First-principles data

Task: estimate the r2SCAN result for tetragonal HfInRh4Zn2 [P4/mmm, tetragonal].
Answer: incompressibility 191 GPa

Q: What does r2SCAN give for monoclinic Au7Ge4La3 [C2/m, monoclinic]?
A: The incompressibility is 102 GPa.

Q: What does r2SCAN give for La2NiCuGe2 [P-6m2]?
A: The incompressibility is 88 GPa.

Task: estimate the r2SCAN result for tetragonal AlIn2MgSr [I-4m2, tetragonal].
Answer: incompressibility 46 GPa

Task: estimate the r2SCAN result for rhombohedral GeMg4Si [R-3m, rhombohedral].
Answer: incompressibility 57 GPa

Task: estimate the r2SCAN result for tetragonal Al4CuGaSe8 [P-42m, tetragonal].
Answer: incompressibility 46 GPa

Task: estimate the r2SCAN result for orthorhombic Ag2Al5Sr [Immm, orthorhombic].
Answer: incompressibility 76 GPa

Task: estimate the r2SCAN result for PdAg4Au7 [P-1].
Answer: incompressibility 138 GPa